Relaxed structures from a DFT study of Cr on Si's site at the threading edge (a-type) dislocation in SiC (P63mc)

They can include metastable forms and reference structures, such as a clean host or a free molecule. Learned potentials proposed many of the starting structures, and made any amorphous part.

The defect in the dipole's cell (C240CrSi239, net moment 2 μB), relaxed in r2SCAN:
480
Lattice="13.9724 -16.1839 0.0157 16.7774 16.1839 -0.0009 0 0 10.0766" pbc="T T T"
Si 7.486 -5.976 0.006
Si 3.009 -3.27 0.007
Si 8.906 -3.333 0.009
Si 11.856 -3.2 0.007
Si 24.573 -3.059 0.014
Si 9.95 -0.526 0.006
Si 26.495 -0.407 0.018
Si 29.591 -0.44 0.015
Si 23.339 -0.307 0.044
Si 19.159 -0.249 0.044
Si 4.047 2.11 0.011
Si 7.648 2.096 0.022
Si 25.458 2.313 0.012
Si 28.485 2.255 0.012
Si 22.563 2.547 0.012
Si 9.008 4.911 0.001
Si 21.184 5.197 0.009
Si 16.81 13.046 0.002
Si 13.743 13.078 0
Si 4.809 -0.772 0.077
Si 7.116 -0.804 0.112
C 19.713 2.604 1.829
C 14.841 -13.965 1.902
C 10.425 -11.253 1.894
C 13.494 -11.275 1.9
C 16.627 -11.311 1.909
C 8.999 -8.594 1.886
C 12.038 -8.606 1.894
C 15.118 -8.587 1.901
C 18.235 -8.565 1.906
C 21.333 -8.544 1.909
C 7.485 -6.01 1.878
C 10.507 -5.964 1.888
C 13.534 -5.905 1.895
C 16.623 -5.842 1.898
C 22.901 -5.764 1.907
C 19.763 -5.728 1.911
C 5.96 -3.472 1.851
C 8.912 -3.368 1.884
C 3.024 -3.263 1.889
C 11.857 -3.226 1.895
C 14.892 -3.165 1.894
C 18.03 -3.051 1.898
C 24.614 -3.084 1.911
C 21.386 -2.952 1.893
C 7.304 -0.763 1.936
C 4.68 -0.679 1.928
C 1.836 -0.493 1.877
C 10.037 -0.548 1.885
C 12.974 -0.458 1.888
C 15.984 -0.391 1.889
C 26.528 -0.415 1.907
C 29.588 -0.444 1.902
C 23.432 -0.319 1.921
C 18.971 -0.119 1.869
C 4.102 2.099 1.897
C 7.502 2.056 1.903
C 10.775 2.211 1.892
C 28.509 2.25 1.897
C 13.879 2.298 1.879
C 25.483 2.302 1.89
C 16.849 2.405 1.857
C 22.594 2.498 1.876
C 5.818 4.815 1.894
C 8.976 4.883 1.901
C 12.102 4.972 1.89
C 15.154 5.04 1.879
C 24.195 5.031 1.882
C 18.146 5.122 1.869
C 21.181 5.14 1.881
C 22.725 7.65 1.88
C 10.47 7.667 1.893
C 13.561 7.698 1.887
C 16.607 7.724 1.881
C 19.65 7.696 1.879
C 21.201 10.217 1.876
C 18.177 10.333 1.884
C 12.056 10.384 1.89
C 15.136 10.38 1.886
C 16.817 13.033 1.889
C 13.763 13.062 1.891
Si 13.206 -14.86 2.531
Si 11.917 -12.162 2.529
Si 15.016 -12.183 2.526
Si 10.499 -9.493 2.528
Si 13.566 -9.494 2.528
Si 16.671 -9.492 2.527
Si 19.789 -9.51 2.526
Si 9.002 -6.86 2.525
Si 5.948 -6.819 2.524
Si 12.032 -6.839 2.525
Si 15.098 -6.784 2.524
Si 18.217 -6.712 2.526
Si 21.328 -6.683 2.532
Si 7.457 -4.295 2.516
Si 4.451 -4.248 2.516
Si 10.426 -4.214 2.522
Si 13.417 -4.119 2.522
Si 16.517 -4.03 2.521
Si 26.139 -4.01 2.538
Si 22.972 -3.943 2.55
Si 19.727 -3.849 2.538
Si 5.982 -1.771 2.511
Si 8.733 -1.625 2.52
Si 3.192 -1.502 2.535
Si 11.575 -1.44 2.518
Si 14.566 -1.376 2.509
Si 28 -1.347 2.537
Si 17.688 -1.248 2.489
Si 5.705 0.981 2.473
Si 9.282 1.171 2.504
Si 2.367 1.256 2.507
Si 12.439 1.317 2.509
Si 15.474 1.39 2.501
Si 23.923 1.445 2.546
Si 26.918 1.356 2.535
Si 18.395 1.537 2.469
Si 4.207 3.915 2.502
Si 7.419 3.893 2.501
Si 10.592 4.015 2.509
Si 13.681 4.089 2.51
Si 25.646 4.071 2.529
Si 16.695 4.165 2.504
Si 22.66 4.237 2.541
Si 19.668 4.308 2.517
Si 8.929 6.72 2.516
Si 12.035 6.775 2.516
Si 15.099 6.813 2.516
Si 24.234 6.765 2.527
Si 18.124 6.852 2.518
Si 21.181 6.852 2.525
Si 19.665 9.419 2.522
Si 10.482 9.487 2.519
Si 13.587 9.484 2.518
Si 16.638 9.477 2.52
Si 15.256 12.15 2.521
Si 18.268 12.082 2.523
Si 17.062 14.806 2.519
Si 24.91 -1.31 2.553
Si 21.101 1.825 2.644
Si 21.885 -1.263 2.657
C 5.96 -1.86 4.328
C 13.255 -14.865 4.43
C 11.94 -12.17 4.425
C 15.034 -12.187 4.426
C 10.507 -9.503 4.419
C 13.574 -9.5 4.423
C 16.677 -9.495 4.429
C 19.791 -9.524 4.435
C 9.005 -6.871 4.408
C 12.031 -6.851 4.417
C 5.945 -6.829 4.404
C 15.094 -6.791 4.425
C 18.218 -6.718 4.433
C 21.329 -6.696 4.438
C 4.445 -4.276 4.388
C 7.457 -4.326 4.392
C 10.422 -4.24 4.405
C 13.395 -4.134 4.417
C 16.499 -4.04 4.427
C 26.163 -4.02 4.438
C 19.735 -3.838 4.442
C 8.758 -1.702 4.401
C 3.236 -1.524 4.41
C 11.532 -1.468 4.413
C 14.51 -1.403 4.407
C 28.059 -1.358 4.431
C 17.612 -1.3 4.386
C 21.962 -1.292 4.403
C 24.98 -1.312 4.432
C 5.652 1.059 4.417
C 9.258 1.173 4.421
C 2.405 1.26 4.418
C 12.384 1.306 4.415
C 26.969 1.346 4.427
C 15.41 1.38 4.406
C 23.968 1.417 4.421
C 18.309 1.577 4.383
C 21.114 1.678 4.382
C 4.211 3.924 4.412
C 7.41 3.866 4.415
C 10.578 4.004 4.414
C 13.661 4.074 4.411
C 25.66 4.058 4.423
C 16.673 4.162 4.402
C 22.671 4.217 4.412
C 19.651 4.293 4.393
C 8.923 6.704 4.419
C 12.033 6.761 4.416
C 15.094 6.804 4.41
C 18.117 6.847 4.401
C 21.177 6.842 4.402
C 24.238 6.761 4.411
C 19.663 9.408 4.4
C 10.491 9.468 4.423
C 13.596 9.475 4.416
C 16.645 9.47 4.407
C 15.282 12.14 4.413
C 18.287 12.072 4.402
C 17.115 14.791 4.414
C 22.985 -3.982 4.458
Si 14.872 -13.971 5.05
Si 10.438 -11.263 5.049
Si 13.508 -11.283 5.047
Si 16.633 -11.315 5.042
Si 9.001 -8.602 5.047
Si 12.041 -8.616 5.046
Si 15.119 -8.595 5.044
Si 18.236 -8.575 5.045
Si 21.332 -8.556 5.048
Si 7.481 -6.029 5.043
Si 10.5 -5.981 5.045
Si 13.523 -5.916 5.043
Si 16.614 -5.851 5.044
Si 19.765 -5.74 5.044
Si 5.955 -3.519 5.047
Si 8.9 -3.424 5.049
Si 3.048 -3.278 5.036
Si 11.827 -3.243 5.041
Si 14.859 -3.179 5.04
Si 18.011 -3.069 5.043
Si 4.793 -0.698 5.003
Si 12.901 -0.47 5.044
Si 15.877 -0.378 5.038
Si 23.478 -0.35 5.028
Si 7.492 2.014 5.039
Si 4.103 2.112 5.024
Si 10.747 2.206 5.036
Si 13.835 2.286 5.037
Si 16.794 2.413 5.042
Si 22.586 2.45 5.041
Si 19.724 2.561 5.025
Si 5.817 4.803 5.031
Si 8.967 4.861 5.027
Si 12.09 4.96 5.033
Si 15.14 5.033 5.034
Si 18.142 5.115 5.037
Si 21.177 5.117 5.035
Si 22.72 7.638 5.043
Si 10.473 7.652 5.034
Si 13.563 7.691 5.036
Si 16.609 7.719 5.037
Si 19.649 7.687 5.038
Si 21.198 10.203 5.041
Si 18.187 10.326 5.037
Si 12.069 10.376 5.039
Si 15.151 10.374 5.038
Si 16.85 13.024 5.038
Si 13.798 13.057 5.038
Si 22.915 -5.787 5.055
Si 24.644 -3.086 5.055
Si 21.44 -2.945 5.063
Si 7.274 -1.025 5.099
Si 9.964 -0.564 5.062
Si 1.913 -0.502 5.059
Si 29.654 -0.453 5.057
Si 26.594 -0.425 5.053
Si 18.692 -0.056 5.089
Si 28.545 2.239 5.052
Si 25.511 2.285 5.056
Si 24.199 5.023 5.05
C 14.862 -13.967 6.944
C 13.502 -11.271 6.937
C 16.626 -11.308 6.937
C 10.438 -11.247 6.935
C 9.007 -8.577 6.926
C 12.041 -8.596 6.933
C 15.117 -8.586 6.938
C 18.234 -8.579 6.944
C 21.333 -8.554 6.947
C 7.486 -5.997 6.918
C 10.498 -5.946 6.926
C 13.525 -5.897 6.933
C 16.618 -5.847 6.941
C 19.754 -5.749 6.945
C 5.955 -3.497 6.908
C 8.874 -3.351 6.915
C 3.041 -3.276 6.906
C 11.82 -3.219 6.925
C 14.868 -3.163 6.93
C 18.014 -3.067 6.938
C 5.134 -0.783 6.876
C 6.774 -0.808 6.889
C 9.809 -0.55 6.939
C 2.035 -0.507 6.941
C 12.874 -0.466 6.929
C 15.917 -0.407 6.918
C 23.568 -0.381 6.897
C 26.596 -0.418 6.945
C 29.676 -0.449 6.945
C 18.964 -0.302 6.878
C 4.104 2.115 6.927
C 7.583 2.088 6.936
C 10.793 2.227 6.932
C 28.537 2.248 6.941
C 13.872 2.295 6.927
C 25.515 2.304 6.941
C 16.856 2.375 6.922
C 19.723 2.605 6.885
C 22.617 2.574 6.891
C 5.828 4.794 6.932
C 8.993 4.897 6.923
C 12.108 4.983 6.925
C 15.16 5.038 6.921
C 18.15 5.132 6.913
C 24.208 5.06 6.928
C 21.176 5.181 6.904
C 10.47 7.676 6.93
C 13.566 7.705 6.926
C 16.61 7.734 6.919
C 19.645 7.716 6.913
C 22.724 7.673 6.918
C 21.197 10.226 6.914
C 18.181 10.342 6.917
C 12.055 10.392 6.932
C 15.144 10.389 6.925
C 16.846 13.036 6.922
C 13.776 13.068 6.928
C 22.884 -5.752 6.956
C 24.598 -3.075 6.954
C 21.316 -2.9 6.964
Si 4.58 -2.491 7.547
Si 19.534 -2.078 7.548
Si 20.138 0.925 7.493
Si 21.187 3.48 7.547
Si 16.518 -13.111 7.571
Si 13.352 -13.049 7.571
Si 11.988 -10.369 7.568
Si 15.08 -10.39 7.566
Si 18.226 -10.433 7.567
Si 8.964 -10.311 7.57
Si 7.49 -7.712 7.565
Si 10.523 -7.702 7.566
Si 13.568 -7.689 7.565
Si 16.663 -7.67 7.565
Si 19.777 -7.615 7.566
Si 5.958 -5.181 7.564
Si 8.965 -5.096 7.568
Si 11.971 -5.004 7.563
Si 15.028 -4.964 7.562
Si 18.14 -4.887 7.561
Si 24.488 -4.873 7.572
Si 21.315 -4.788 7.57
Si 7.344 -2.546 7.57
Si 10.25 -2.331 7.564
Si 13.262 -2.257 7.559
Si 16.339 -2.198 7.557
Si 26.249 -2.191 7.571
Si 23.06 -2.094 7.572
Si 3.756 0.341 7.567
Si 8.09 0.337 7.586
Si 0.557 0.446 7.562
Si 11.234 0.452 7.567
Si 14.292 0.518 7.564
Si 25.143 0.539 7.572
Si 28.203 0.479 7.575
Si 17.286 0.62 7.57
Si 5.836 2.926 7.57
Si 9.123 3.09 7.557
Si 12.275 3.193 7.558
Si 27.068 3.173 7.572
Si 15.31 3.265 7.56
Si 24.122 3.325 7.567
Si 18.239 3.404 7.553
Si 7.387 5.771 7.553
Si 10.519 5.858 7.554
Si 13.61 5.92 7.555
Si 16.635 5.984 7.556
Si 19.655 6.002 7.559
Si 22.713 5.959 7.564
Si 21.189 8.514 7.56
Si 8.905 8.588 7.557
Si 12.019 8.595 7.556
Si 15.094 8.618 7.557
Si 18.14 8.6 7.557
Si 19.728 11.163 7.557
Si 13.631 11.288 7.557
Si 16.702 11.267 7.557
Si 18.422 13.904 7.557
Si 15.377 13.962 7.556
Cr 22.382 0.843 7.68
C 7.493 -7.695 9.444
C 5.962 -5.15 9.436
C 8.982 -5.078 9.45
C 4.524 -2.476 9.43
C 7.402 -2.504 9.435
C 3.566 0.369 9.436
C 8.289 0.375 9.442
C 11.346 0.474 9.448
C 17.442 0.615 9.434
C 20.419 0.896 9.403
C 15.358 3.279 9.44
C 24.092 3.328 9.443
C 18.286 3.401 9.416
C 21.199 3.534 9.417
C 13.624 5.931 9.449
C 16.649 5.987 9.44
C 19.66 6.017 9.438
C 22.718 5.978 9.441
C 21.194 8.526 9.442
C 15.092 8.624 9.449
C 18.137 8.606 9.444
C 19.714 11.169 9.447
C 18.373 13.915 9.448
C 14.432 -15.725 9.462
C 16.489 -13.101 9.474
C 13.315 -13.038 9.466
C 11.975 -10.36 9.46
C 15.07 -10.381 9.468
C 18.227 -10.433 9.474
C 8.952 -10.307 9.451
C 10.524 -7.694 9.454
C 13.569 -7.678 9.462
C 16.667 -7.663 9.467
C 19.776 -7.604 9.474
C 22.877 -7.59 9.476
C 11.987 -4.987 9.457
C 15.045 -4.95 9.46
C 18.153 -4.873 9.465
C 24.475 -4.864 9.473
C 21.315 -4.783 9.476
C 10.301 -2.306 9.452
C 13.313 -2.239 9.456
C 16.389 -2.18 9.459
C 26.204 -2.186 9.473
C 19.581 -2.054 9.472
C 23.023 -2.093 9.482
C 14.391 0.533 9.451
C 25.021 0.549 9.476
C 28.121 0.489 9.467
C 5.841 2.885 9.467
C 9.157 3.107 9.464
C 12.317 3.209 9.454
C 27.03 3.185 9.458
C 7.388 5.773 9.461
C 10.53 5.869 9.458
C 12.017 8.603 9.455
C 13.614 11.296 9.453
C 16.685 11.276 9.45
C 15.33 13.969 9.452
C 21.999 0.841 9.57
Si 19.809 2.579 10.044
Si 14.811 -13.962 10.089
Si 13.481 -11.264 10.087
Si 16.609 -11.303 10.088
Si 10.416 -11.239 10.087
Si 8.998 -8.571 10.084
Si 12.035 -8.59 10.084
Si 15.113 -8.579 10.084
Si 18.234 -8.572 10.084
Si 21.333 -8.545 10.088
Si 10.506 -5.939 10.083
Si 13.535 -5.885 10.081
Si 16.628 -5.835 10.079
Si 19.756 -5.744 10.086
Si 22.884 -5.743 10.085
Si 5.955 -3.434 10.065
Si 14.903 -3.146 10.078
Si 18.046 -3.047 10.075
Si 21.322 -2.917 10.073
Si 1.903 -0.496 10.07
Si 12.964 -0.447 10.079
Si 16.024 -0.384 10.079
Si 10.849 2.24 10.078
Si 13.932 2.31 10.071
Si 16.926 2.386 10.059
Si 5.828 4.794 10.071
Si 12.128 4.995 10.074
Si 15.181 5.05 10.071
Si 18.178 5.128 10.07
Si 24.186 5.057 10.083
Si 10.476 7.685 10.074
Si 13.569 7.715 10.074
Si 16.615 7.735 10.075
Si 19.65 7.728 10.08
Si 22.728 7.684 10.081
Si 21.202 10.246 10.08
Si 18.171 10.346 10.078
Si 12.045 10.403 10.074
Si 15.133 10.395 10.076

The defect in the dipole's cell (C240CrSi239, net moment 2 μB), relaxed in r2SCAN:
480
Lattice="13.9724 -16.1839 0.0157 16.7774 16.1839 -0.0009 0 0 10.0766" pbc="T T T"
Si 19.754 -5.728 0.013
Si 3.009 -3.275 0.006
Si 8.902 -3.333 0.009
Si 11.85 -3.201 0.008
Si 24.575 -3.047 0.013
Si 9.945 -0.523 0.006
Si 26.505 -0.406 0.017
Si 19.144 -0.267 0.03
Si 23.357 -0.294 0.038
Si 4.051 2.111 0.011
Si 7.649 2.101 0.023
Si 21.189 5.186 0.007
Si 16.812 13.042 0.001
Si 13.747 13.077 -0.001
Si 4.805 -0.775 0.077
Si 7.111 -0.803 0.111
C 5.957 -3.477 1.85
C 18.814 -0.132 1.834
C 19.736 2.539 1.83
C 14.847 -13.966 1.901
C 10.429 -11.254 1.892
C 13.497 -11.276 1.899
C 16.631 -11.309 1.908
C 8.996 -8.601 1.885
C 12.037 -8.608 1.894
C 15.117 -8.589 1.901
C 18.236 -8.556 1.907
C 21.333 -8.526 1.91
C 7.483 -6.015 1.877
C 10.501 -5.967 1.888
C 13.528 -5.907 1.896
C 16.615 -5.845 1.899
C 19.76 -5.704 1.913
C 22.888 -5.72 1.908
C 8.905 -3.367 1.885
C 3.023 -3.27 1.888
C 11.848 -3.227 1.896
C 14.879 -3.168 1.898
C 18.003 -3.058 1.904
C 24.617 -3.07 1.907
C 21.361 -2.842 1.907
C 7.293 -0.76 1.937
C 4.676 -0.685 1.927
C 1.838 -0.496 1.876
C 10.029 -0.544 1.886
C 12.961 -0.457 1.889
C 15.954 -0.394 1.89
C 26.546 -0.415 1.905
C 29.596 -0.447 1.899
C 23.487 -0.31 1.916
C 4.11 2.098 1.897
C 7.508 2.061 1.905
C 10.775 2.217 1.893
C 28.517 2.248 1.895
C 13.876 2.298 1.881
C 25.497 2.306 1.888
C 16.833 2.406 1.855
C 22.58 2.46 1.869
C 5.822 4.822 1.894
C 8.977 4.894 1.901
C 12.101 4.979 1.89
C 15.156 5.038 1.878
C 24.19 5.015 1.881
C 18.162 5.094 1.867
C 21.187 5.12 1.873
C 22.723 7.639 1.878
C 10.466 7.687 1.893
C 13.563 7.701 1.886
C 16.615 7.71 1.881
C 19.654 7.682 1.877
C 21.2 10.209 1.874
C 18.179 10.324 1.882
C 12.055 10.392 1.888
C 15.14 10.374 1.885
C 16.819 13.027 1.887
C 13.766 13.06 1.889
Si 13.213 -14.862 2.529
Si 11.921 -12.164 2.527
Si 15.02 -12.183 2.525
Si 10.5 -9.496 2.526
Si 13.566 -9.496 2.527
Si 16.673 -9.489 2.527
Si 19.791 -9.499 2.526
Si 8.999 -6.866 2.524
Si 5.947 -6.828 2.522
Si 12.028 -6.841 2.525
Si 15.093 -6.787 2.526
Si 18.216 -6.7 2.529
Si 21.324 -6.657 2.531
Si 4.449 -4.256 2.515
Si 7.453 -4.299 2.516
Si 10.418 -4.216 2.522
Si 13.407 -4.122 2.525
Si 16.501 -4.041 2.527
Si 26.136 -4.003 2.534
Si 22.949 -3.872 2.541
Si 19.719 -3.81 2.542
Si 5.975 -1.777 2.511
Si 8.724 -1.621 2.522
Si 3.191 -1.508 2.534
Si 11.564 -1.44 2.52
Si 14.542 -1.381 2.518
Si 17.612 -1.286 2.523
Si 24.921 -1.298 2.54
Si 28.01 -1.348 2.533
Si 5.717 0.972 2.471
Si 9.285 1.179 2.505
Si 2.373 1.254 2.506
Si 12.435 1.319 2.512
Si 15.464 1.388 2.51
Si 26.928 1.354 2.53
Si 18.366 1.546 2.46
Si 21.11 1.519 2.502
Si 23.939 1.45 2.529
Si 4.213 3.917 2.501
Si 7.422 3.9 2.501
Si 10.592 4.023 2.509
Si 13.68 4.091 2.511
Si 25.65 4.07 2.524
Si 16.697 4.162 2.503
Si 22.651 4.193 2.521
Si 19.692 4.252 2.5
Si 8.928 6.734 2.515
Si 12.032 6.786 2.515
Si 15.1 6.81 2.514
Si 18.134 6.828 2.516
Si 21.183 6.832 2.523
Si 24.231 6.751 2.522
Si 19.666 9.406 2.52
Si 10.472 9.515 2.517
Si 13.586 9.486 2.517
Si 16.642 9.465 2.518
Si 15.258 12.145 2.519
Si 18.269 12.074 2.521
Si 17.066 14.802 2.517
Si 21.772 -0.989 2.616
C 5.956 -1.866 4.328
C 21.109 1.73 4.334
C 13.257 -14.867 4.428
C 11.942 -12.172 4.423
C 15.038 -12.187 4.425
C 10.507 -9.505 4.417
C 13.574 -9.502 4.423
C 16.679 -9.492 4.429
C 19.793 -9.514 4.435
C 9.002 -6.876 4.407
C 12.027 -6.853 4.417
C 5.945 -6.834 4.402
C 15.089 -6.794 4.426
C 18.216 -6.709 4.436
C 21.326 -6.673 4.438
C 4.443 -4.284 4.388
C 7.455 -4.329 4.392
C 10.415 -4.241 4.406
C 13.387 -4.136 4.419
C 16.486 -4.045 4.431
C 26.157 -4.008 4.436
C 19.725 -3.817 4.447
C 8.752 -1.698 4.402
C 3.233 -1.53 4.408
C 11.527 -1.467 4.415
C 14.506 -1.401 4.413
C 28.053 -1.358 4.428
C 17.594 -1.303 4.41
C 24.949 -1.299 4.431
C 21.808 -1.15 4.447
C 5.659 1.055 4.416
C 9.261 1.178 4.422
C 2.409 1.258 4.417
C 12.389 1.307 4.417
C 26.964 1.345 4.424
C 15.423 1.372 4.412
C 23.95 1.43 4.42
C 18.304 1.493 4.35
C 4.216 3.925 4.412
C 7.413 3.872 4.415
C 10.579 4.01 4.414
C 13.662 4.074 4.411
C 16.68 4.146 4.4
C 25.665 4.057 4.419
C 22.674 4.215 4.399
C 19.681 4.289 4.363
C 8.922 6.717 4.419
C 12.029 6.772 4.415
C 15.096 6.799 4.409
C 18.126 6.824 4.401
C 21.183 6.835 4.4
C 24.238 6.754 4.408
C 19.663 9.397 4.398
C 10.479 9.496 4.422
C 13.593 9.478 4.414
C 16.647 9.459 4.406
C 15.282 12.136 4.411
C 18.286 12.064 4.401
C 17.114 14.787 4.412
C 22.964 -3.914 4.451
Si 14.876 -13.972 5.048
Si 10.442 -11.265 5.047
Si 13.511 -11.285 5.046
Si 16.637 -11.314 5.041
Si 9.001 -8.606 5.045
Si 12.041 -8.618 5.045
Si 15.118 -8.596 5.045
Si 18.237 -8.568 5.046
Si 21.332 -8.54 5.048
Si 7.48 -6.033 5.042
Si 10.496 -5.983 5.044
Si 13.518 -5.918 5.045
Si 16.607 -5.852 5.047
Si 19.761 -5.722 5.046
Si 5.952 -3.523 5.046
Si 8.895 -3.422 5.049
Si 3.047 -3.285 5.035
Si 11.82 -3.244 5.043
Si 14.849 -3.179 5.043
Si 4.789 -0.703 5.002
Si 12.901 -0.472 5.046
Si 15.903 -0.395 5.04
Si 23.461 -0.323 5.041
Si 18.884 -0.153 5.046
Si 7.498 2.019 5.039
Si 4.108 2.111 5.023
Si 10.751 2.21 5.037
Si 13.843 2.284 5.039
Si 16.821 2.396 5.045
Si 5.82 4.809 5.031
Si 8.969 4.87 5.027
Si 12.091 4.966 5.032
Si 15.146 5.025 5.034
Si 24.206 5.02 5.044
Si 18.155 5.083 5.035
Si 21.185 5.108 5.03
Si 22.722 7.633 5.041
Si 10.468 7.67 5.033
Si 13.564 7.692 5.035
Si 16.614 7.705 5.035
Si 19.652 7.675 5.036
Si 21.197 10.195 5.039
Si 18.188 10.318 5.035
Si 12.066 10.386 5.037
Si 15.152 10.368 5.036
Si 16.851 13.019 5.037
Si 13.798 13.057 5.036
Si 22.902 -5.744 5.051
Si 17.994 -3.07 5.051
Si 24.639 -3.07 5.054
Si 21.408 -2.886 5.061
Si 7.266 -1.022 5.098
Si 9.96 -0.562 5.063
Si 1.913 -0.505 5.057
Si 29.653 -0.455 5.055
Si 26.587 -0.423 5.051
Si 28.546 2.238 5.05
Si 25.511 2.288 5.054
Cr 19.719 2.494 5.053
Si 22.597 2.493 5.06
C 14.866 -13.968 6.943
C 10.44 -11.25 6.933
C 13.504 -11.272 6.936
C 16.629 -11.306 6.937
C 9.006 -8.582 6.925
C 12.04 -8.599 6.932
C 15.116 -8.587 6.938
C 18.236 -8.572 6.945
C 21.334 -8.541 6.947
C 7.485 -6.001 6.917
C 10.494 -5.949 6.926
C 13.52 -5.899 6.934
C 16.612 -5.848 6.944
C 19.753 -5.734 6.948
C 5.953 -3.5 6.907
C 8.87 -3.351 6.915
C 3.041 -3.282 6.904
C 11.814 -3.22 6.927
C 14.859 -3.166 6.934
C 18 -3.073 6.945
C 5.131 -0.785 6.876
C 6.771 -0.808 6.889
C 2.037 -0.51 6.939
C 9.805 -0.548 6.94
C 12.869 -0.466 6.931
C 29.68 -0.452 6.943
C 15.91 -0.413 6.922
C 26.603 -0.421 6.94
C 18.94 -0.317 6.896
C 23.558 -0.336 6.922
C 4.109 2.115 6.926
C 7.585 2.092 6.936
C 10.795 2.231 6.933
C 28.542 2.245 6.938
C 13.876 2.293 6.928
C 25.519 2.299 6.937
C 16.871 2.361 6.922
C 22.632 2.542 6.91
C 5.831 4.801 6.932
C 8.995 4.905 6.923
C 12.11 4.987 6.924
C 15.166 5.032 6.92
C 18.161 5.114 6.912
C 24.208 5.051 6.923
C 21.184 5.166 6.901
C 10.469 7.689 6.929
C 13.568 7.706 6.925
C 16.615 7.724 6.918
C 19.649 7.705 6.911
C 22.725 7.667 6.915
C 21.197 10.22 6.912
C 18.183 10.334 6.915
C 12.055 10.4 6.931
C 15.147 10.384 6.923
C 16.848 13.031 6.92
C 13.781 13.066 6.926
C 22.88 -5.726 6.953
C 24.6 -3.061 6.951
C 21.311 -2.864 6.965
C 19.75 2.564 6.965
Si 4.578 -2.494 7.546
Si 13.357 -13.05 7.569
Si 16.522 -13.109 7.57
Si 11.99 -10.371 7.567
Si 15.082 -10.39 7.566
Si 18.229 -10.427 7.567
Si 8.965 -10.317 7.567
Si 7.49 -7.716 7.564
Si 10.521 -7.705 7.565
Si 13.566 -7.691 7.565
Si 16.661 -7.669 7.566
Si 19.777 -7.603 7.568
Si 22.876 -7.578 7.571
Si 5.957 -5.184 7.563
Si 8.962 -5.097 7.568
Si 11.966 -5.005 7.563
Si 15.022 -4.966 7.564
Si 18.133 -4.886 7.565
Si 24.489 -4.859 7.57
Si 21.312 -4.76 7.573
Si 7.341 -2.547 7.569
Si 10.245 -2.33 7.564
Si 13.255 -2.257 7.561
Si 16.329 -2.2 7.56
Si 26.256 -2.192 7.57
Si 19.513 -2.074 7.558
Si 23.076 -2.076 7.576
Si 3.757 0.341 7.567
Si 8.087 0.338 7.586
Si 0.561 0.445 7.561
Si 11.232 0.453 7.568
Si 14.294 0.513 7.562
Si 25.161 0.533 7.572
Si 28.21 0.477 7.572
Si 17.3 0.593 7.555
Si 22.339 0.839 7.558
Si 20.13 0.87 7.556
Si 5.84 2.93 7.569
Si 9.125 3.096 7.557
Si 12.278 3.195 7.557
Si 27.074 3.17 7.57
Si 15.319 3.257 7.557
Si 24.134 3.322 7.57
Si 18.249 3.391 7.562
Si 21.207 3.478 7.567
Si 7.389 5.781 7.553
Si 10.52 5.867 7.553
Si 13.615 5.92 7.554
Si 16.644 5.973 7.554
Si 19.662 5.989 7.557
Si 22.717 5.954 7.562
Si 21.19 8.508 7.559
Si 12.022 8.601 7.555
Si 15.1 8.613 7.555
Si 18.145 8.591 7.555
Si 19.728 11.157 7.556
Si 13.635 11.287 7.555
Si 16.705 11.262 7.555
Si 18.424 13.9 7.555
Si 15.381 13.959 7.555
C 8.953 -10.312 9.449
C 7.492 -7.7 9.443
C 5.961 -5.153 9.435
C 8.979 -5.079 9.45
C 4.522 -2.479 9.429
C 7.399 -2.504 9.435
C 3.567 0.369 9.435
C 8.284 0.378 9.442
C 11.342 0.476 9.449
C 17.435 0.608 9.434
C 22.043 0.846 9.446
C 20.414 0.872 9.443
C 15.359 3.275 9.438
C 24.097 3.321 9.44
C 18.289 3.389 9.425
C 21.206 3.52 9.426
C 13.628 5.931 9.448
C 16.656 5.978 9.438
C 19.665 6.006 9.434
C 22.721 5.97 9.437
C 21.195 8.52 9.44
C 15.098 8.62 9.448
C 18.141 8.598 9.443
C 19.715 11.163 9.445
C 16.689 11.271 9.449
C 18.374 13.912 9.447
C 15.334 13.967 9.45
C 14.436 -15.726 9.46
C 16.493 -13.099 9.473
C 13.32 -13.04 9.464
C 11.977 -10.362 9.459
C 15.072 -10.382 9.467
C 18.229 -10.427 9.474
C 10.522 -7.697 9.453
C 13.568 -7.68 9.462
C 16.664 -7.662 9.468
C 19.776 -7.591 9.475
C 22.876 -7.571 9.476
C 11.982 -4.988 9.458
C 15.039 -4.951 9.462
C 18.144 -4.872 9.469
C 24.477 -4.853 9.471
C 21.31 -4.757 9.482
C 10.296 -2.305 9.453
C 13.306 -2.239 9.458
C 16.378 -2.183 9.463
C 26.21 -2.185 9.47
C 19.563 -2.059 9.478
C 23.027 -2.079 9.48
C 14.386 0.531 9.452
C 25.037 0.55 9.467
C 28.129 0.488 9.464
C 5.845 2.89 9.467
C 9.158 3.113 9.465
C 12.318 3.212 9.454
C 27.037 3.183 9.456
C 7.39 5.784 9.461
C 10.531 5.879 9.458
C 12.02 8.609 9.453
C 13.618 11.295 9.451
Si 14.816 -13.962 10.087
Si 13.484 -11.265 10.086
Si 16.613 -11.301 10.088
Si 10.419 -11.241 10.085
Si 8.997 -8.576 10.083
Si 12.035 -8.591 10.084
Si 15.112 -8.579 10.084
Si 18.235 -8.565 10.085
Si 21.333 -8.53 10.088
Si 7.484 -5.98 10.082
Si 10.502 -5.941 10.083
Si 13.531 -5.887 10.082
Si 16.622 -5.836 10.081
Si 22.88 -5.72 10.087
Si 5.953 -3.437 10.064
Si 14.894 -3.148 10.082
Si 18.03 -3.05 10.082
Si 21.315 -2.884 10.086
Si 1.906 -0.498 10.069
Si 12.958 -0.447 10.08
Si 16.014 -0.388 10.079
Si 29.598 -0.442 10.09
Si 10.849 2.244 10.078
Si 13.931 2.309 10.072
Si 25.466 2.312 10.085
Si 28.492 2.253 10.086
Si 16.923 2.38 10.056
Si 22.57 2.523 10.082
Si 19.813 2.557 10.051
Si 5.831 4.802 10.071
Si 9.01 4.92 10.077
Si 12.129 5 10.073
Si 15.185 5.046 10.069
Si 24.188 5.048 10.082
Si 18.184 5.117 10.071
Si 10.475 7.699 10.073
Si 13.571 7.716 10.072
Si 16.62 7.727 10.074
Si 19.654 7.717 10.078
Si 22.728 7.676 10.08
Si 21.202 10.24 10.078
Si 18.173 10.339 10.077
Si 12.046 10.41 10.072
Si 15.136 10.391 10.074
